DFT results

1. open-framework Si (Si24) in Cmcm, +0.8% uniaxial strain along [010]: spline MEAM (force field) lowest zone-centre optic mode frequency (negative when imaginary) 68.11 cm⁻¹
2. Al2 Si1 Te1 in I-42d: DFT-PBEsol formation enthalpy -0.1 eV/atom
3. H6 Na1 Ru1 Y1 in F-43m, under biaxial strain of -1.6% in the (111) plane: vdW-DF3-opt2 E_strain 2.451 meV atom⁻¹, average in-plane stress (tensile positive) -2.542 GPa
4. Sr2YScAg4Zn2 in C222: DFT (LDA) formation enthalpy -0.2 eV/atom
5. Na2AgSb in Cmcm: mBJ calculated minimum vertical band gap 1.523 eV
6. Ag4 Cd2 S1 Se7 Si2 in Pm: DFT-HSE06 calculated E_gap 1.5 eV
7. CsLiMnTe2 in I-4m2, -0.8% biaxial strain in the (001) plane: PBEsol+U (remark: not the ground state) maximum spin magnetic moment on a single atom 4.530 Bohr magnetons
8. Bi1 Na1 Te2 Zr2 in R-3m, 3 GPa: DFT-HSE06 density of states N(E) averaged over approximately EF ± 0.2 eV 0.297 states/eV per atom
9. Cu3 Rh2 in I4/mmm: SOGGA cell volume per atom 12 Å3/atom
10. Ni1 Rh1 Sc1 Si2 in I-4m2: DFT-HSE06 density of states N(E) averaged over approximately EF ± 0.2 eV 0.416 states/eV per atom, shear modulus (VRH average) 81.36 GPa, E_VRH 210.4 GPa, single-crystal elastic constant C11 247.2 GPa, single-crystal elastic constant C12 115.1 GPa, single-crystal elastic constant C13 127.7 GPa
11. ordered Ga0.75Al0.25N in P3m1, under biaxial strain of -2.4% in the (0001) plane: DFT-r2SCAN cell volume per atom 11 Å3/atom
12. chalcopyrite BeSnAs2: DFT-PBEsol bulk modulus 67 GPa
13. Sc2Te in I4/mmm: DFT-HSE06 lowest zone-centre optic mode frequency (negative when imaginary) 90.85 cm⁻¹
14. PbC2Si5 in Cm: PET-MAD-S 1.6 (machine-learned potential) (remark: doubtful: it relaxed to a cell whose proportions differ from the given one's by over 8%) shear modulus (VRH average) 60.19 GPa, E_VRH 151.6 GPa, Poisson's ratio (Voigt–Reuss–Hill average) 0.259, aggregate compressional wave velocity VP 6.185 km s⁻¹, vt (polycrystal) 3.526 km s⁻¹, elastic Debye temperature θD 463.7 K
15. Cr1 Mo1 W2 in Fm-3m, in the unit cell of V2MoCr: PBEsol+SOC magnetic moment 0.0 μB per atom
16. TaTiPd4Zn2 in Cmmm: DFT-r2SCAN density of states N(E) averaged over approximately EF ± 0.4 eV 0.549 states/eV per atom, DOS spin polarization near EF 32.92 %, highest zone-center phonon frequency of the computed cell 243.6 cm⁻¹, maximum spin magnetic moment on a single atom 0.516 Bohr magnetons, energy of mixing ΔE_mix (reference states: TiPd2Zn and TaPd2Zn, both in space group I4/mmm) -6.856 meV atom⁻¹